Crystal, Symmetry, System, measured, Method, Remark, Result
"H atom transfer from adsorbed AlH(CH3)I to the Al-terminated Al3Ti(110) surface, leaving Al(CH3)I*", -, -, -, harmonic transition-state theory on optB88-vdW//rev-vdW-DF2, the same calculation in rev-vdW-DF2 missed its lab check on barriers, "log10(k_1/s⁻¹), forward step, T = 200 °C 9.5; log10(k_1/s⁻¹), forward step, T = 300 °C 10.2; log10(k_1/s⁻¹), forward step, T = 400 °C 10.6; log10 of the backward rate constant in site⁻¹ s⁻¹ at 300 °C and unit coverages 10.5; log10 of the reactive sticking coefficient at 300 °C 0.0"
H-saturated Si0.5Ge0.5(100)-(2×1) with one H per dimerized surface atom, -, "band of the Mo-Si stretch of Si bonded to two Ge, Mo and Si (mixed with the motion of the slab's own bonds; one mode per cell) at the reacting site after the step Si-H* + MoO2Cl2 → Si-MoO2Cl* + HCl, A_cell = 1.2 nm²", -, r²SCAN+rVV10, "one random arrangement of the alloy; the product may have lower forms; less sure, as it couples to atoms that were held", band position (harmonic approximation) 393 1/cm; ω_harm (D in place of H) 393 1/cm
gaseous InF(NH2), -, name: amidofluoroindium, -, ωB97X-D3(BJ), -, d(In–F) 1.972 Å; d(In–N) 2.059 Å; θ_F-In-N 112 degrees
gas-phase electron-impact dissociative ionization WOCl4(OH2) + e⁻ → O⁺ + WCl4(OH2) + 2e⁻, -, -, -, r²SCAN-D4//ωB97X-D3(BJ), not checked against measurements, thermochemical onset at 0 K 19.99 eV
"missing oxygen atom in amorphous In-Ga-Zn oxide with In, Ga and Zn in the atomic ratio 1:1:2", -, "structure 4, 162 atoms per cell", -, HSE06 (relaxed in HSE06), a learned potential made the glass; not checked against measurements; corrected for the glass's own relaxation, "percolation barrier for migration, referenced to the deepest site, charge +2 1.07 eV"
elementary step MoO(C2H5)F3* + H* → MoOF3* + C2H6* on Mo(110), -, -, -, rev-vdW-DF2, this method missed its lab check, activation barrier with respect to the separately adsorbed reactants 1.09 eV
decomposition of surface-bound SiHN(CH3)2 to surface-bound SiN(CH3)2 and hydrogen adatom on W(110), -, -, -, r²SCAN+rVV10//rev-vdW-DF2, not checked against measurements, Δ_rE for separately adsorbed species -0.54 eV
OH-terminated α-cristobalite SiO2(101) bearing 4.9 single Si–OH groups per square nanometer, -, "surface O atom (bonded to Si, and to Hf of the adsorbate; 0.4 Å below the adsorbate-free surface's top heavy atom) beside the adsorbed product of the step Hf-O-H* + ZnEt2 → Hf-O-ZnEt* + C2H6 (earlier: HfCl4 binds at O-H and loses Cl as HCl, then H2O replaces the grafted group's Cl with OH, releasing HCl (three times)), surface concentration Γ = 0.61 nm⁻²", -, HSE06 ΔSCF on r²SCAN+rVV10 geometries, "its lab check passed, but had no case like this; the product may have lower forms", BE(O 1s) relative to E_vac of the surface prior to adsorption (single-line experimental calibration) 537.19 eV; O 1s binding energy shift relative to the substrate peak -0.76 eV
Cu, Fm-3m, "(775)-oriented surface, stepped surface with (111) terraces, unreconstructed", Cu (Fm-3m): mean surface energy = 1.72 J/m² (at melting point), PBEsol, not checked against measurements, surface energy γ 1.73 J m-2
SiCl3OC(CH3)(CHC(CH3)(O))(a) → SiCl2OC(CH3)(CHC(CH3)(O))(a) + Cl(a) on CoSi (100) with Co/Si termination, -, -, -, rev-vdW-DF2, "this method missed its lab check; a lower, chelated state may have been missed", activation energy (E_a) relative to the adsorbed reactant state 0.65 eV
isolated slab with 5 metal-atom layers built from bulk P42/nmc Hf0.5Zr0.5O2 in the (101) orientation, -, "4 HF adsorbed on each side of the slab per 45 Å² cell, Hf and Zr on alternating planes, indexed to a 3.6 × 3.6 × 5.2 Å bulk cell", -, r²SCAN+rVV10, not checked against measurements; it may have no barrier to the lower form; sensitive to the arrangement of H; only metastable, mean d(M–O_4c) on the lower-E_vac face 2.23 Å; average Bader charge Q_B of oxygen with 4 neighbouring cations at the face where the vacuum level is lower -1.33 e; average cation–H2O bond length for H2O coordinated to 1 cation on the lower-vacuum-level face 2.38 Å; atoms-in-molecules (AIM) charge averaged over H2O species bonded to 1 cation on the face with the lower-lying vacuum level 0.04 e
polar orthorhombic (Pca21) ZrO2 with Zn on 9.38% of the cation sites and compensating vacancies on 4.69% of the O sites, -, "stress-free, one quasi-random Zr29Zn3O61 cell", -, PBEsol, not checked against measurements, a lattice parameter 5.231 Å; b-axis lattice constant 5.039 Å; lattice constant c 5.098 Å
SiH2Cl2* → SiHCl2* + H* step on the Si-terminated IrSi(011) slab (axes b < a < c), -, -, -, RPBE//rev-vdW-DF2, -, TS energy vs. gas-phase reactant 0.37 eV
W3CoB3, Cmcm, "relaxed using the r2SCAN functional, a the shortest axis and c the longest", -, r2SCAN, -, "product of bulk resistivity and electron mean free path for current along a, with constant mean free path 17.1 ×10⁻¹⁶ Ω m²; product of bulk resistivity and electron mean free path for current along b, with constant mean free path 25.1 ×10⁻¹⁶ Ω m²; resistivity–mean free path product for transport along c, constant-λ approximation 13.2 ×10⁻¹⁶ Ω m²; ρ·λ (constant-MFP model, with ρ taken as 3/Tr σ) 17.2 ×10⁻¹⁶ Ω m²"
"InGaZnO4 (amorphous, low density, 5.24 g/cm³)", -, "In atom (with a share of the trapped electrons; neighbours O at 2.04, 2.13 and 2.22 Å; nearest metal In at 2.78 Å; 2.87 Å from the defect) at interstitial H (charge -1; as a hydroxyl; nearest metals Zn at 2.3 Å, Zn at 2.6 Å, In at 2.9 Å, In at 3.0 Å and In at 3.3 Å)", -, r2SCAN, "not checked against measurements; a learned potential made the glass; metals trap two of the electrons, and in HSE06 such forms are almost never as stable as charge +1; without the cell's charged background, about 0.2 eV higher per unit of positive charge; with the core hole its sign may differ", "initial-state In 1s binding energy relative to the average for indium in the defect-free film 0.83 eV; ΔE_B(In 1s, initial state) with respect to the same site in the defect-free cell -0.29 eV"
Al(C2H5)(acac) fragment on mixed-terminated (Al/Co) CoAl(110), -, acac: acetylacetonate, -, optB88-vdW//rev-vdW-DF2, the same calculation in rev-vdW-DF2 missed its lab check; the program warned about an electronic state, "E_form using solid Al and CH4, H2O and H2 gases as references 2.47 eV"
[Pb(C4H4O6)(H2O)] species in an aqueous medium, -, "distorted seesaw, singlet, ligand bound by 1 alcohol OH and 2 carboxyl O, protonated at alcohol O and coordinated alcohol O; ligand, in any protonation state: L-tartrate", -, ωB97M-V/SMD//B3LYP-D4 with no outer waters, -, IAO partial charge of Pb 1.35 e; intrinsic atomic orbital charge on the L-tartrate ligand -1.47 e; IAO fragment charge of coordinated H2O 0.12 e; IAO charge on the most positive H 0.426 e
gas-phase dissociation TaCl4(SMe) → TaCl4 + SMe, -, -, -, B2GP-PLYP-D3(BJ)//ωB97X-D3(BJ), not checked against measurements, BDE(0 K) 2.93 eV
SiO2/Si(001) (model 3), -, "O atom (bonded to 2 Si at 1.65 Å with an angle of 129°; 2.7 Å from the defect's centre; 1.0 Å into the Si from the interface) at a Si dangling bond (backed by three Si, a centre of the Pb family) with added OH (charge 0; 0.3 Å into the Si from the interface) in a stack", -, HSE06 ΔSCF, atoms' shifts narrowly missed their lab check; one small model of the interface; includes a wider rearrangement of the stack; atoms move off their sites, ΔE_B(O 1s) relative to the same atom in the defect-free system 0.43 eV
Si in place of one Al atom 2.1 Å below the Al/Ni-terminated NiAl(110) surface, -, -, -, r²SCAN+rVV10 on rescaled rev-vdW-DF2 geometries, the same calculation in rev-vdW-DF2 missed its lab check on pure metals, "substitution energy of Si for Al relative to bulk Si and bulk Al 0.19 eV; seg. energy (ref. like site at depth 4.2 Å, negative favors this site) -0.18 eV"
reaction RhO(EtCp)* → RhO* + (EtCp)* on Rh(211), -, -, -, r²SCAN+rVV10//rev-vdW-DF2, "the same calculation in rev-vdW-DF2 missed its lab check; a bond is so stretched that an adsorbate may be little more than its pieces; the saddle has no imaginary mode on a rigid slab; the barrier may be far too high, as the path may not begin at the reactant's lowest pose; the slab's lower magnetic state isn't used", activation energy (E_a) relative to the adsorbed reactant state 0.33 eV
θ-Al2O3, C2/m, "aluminum-vacancy-assisted migration of aluminum-site magnesium, path: the lowest for long-range travel along one line, charge -4", -, PBEsol, a rival form or path lies close; the pair may not be bound; not checked against measurements, "lowest principal value of the elastic dipole difference, saddle point minus orientation-averaged ground state (positive = expansive) 0.7 eV; middle principal value of the elastic dipole difference between the transition state and the orientational average of the ground state, positive for expansion 6.0 eV; ΔP_max, largest principal elastic dipole of the transition state after subtracting the orientation-averaged ground-state dipole (positive for dilatation of the crystal) 23.2 eV"
Sc-substituted wurtzite GaN (33.3% of all cation sites) with neighboring c-plane cation layers filled one by one, -, "relaxed lattice, Ga32Sc16N48 simulation cell, single ferroelectric domain", -, PBEsol, not checked against measurements, elastic constant C11 280 GPa; elastic constant C12 119 GPa; elastic constant C13 111 GPa; elastic constant C33 274 GPa; elastic constant C44 55 GPa
gaseous dichlorobis(cyclopentadienyl)zirconium (ZrCp2Cl2), -, "Zr atom (bonded to 2 Cl and 10 C), isolated molecule", -, PBEsol ΔSCF on r²SCAN+rVV10 geometries, "its lab check passed, but lacked some of these elements; less sure for a transition metal in a compound", Zr 3d5/2 BE shift from Zr with 4 bonded Cl neighbors in ZrCl4 vapor -2.06 eV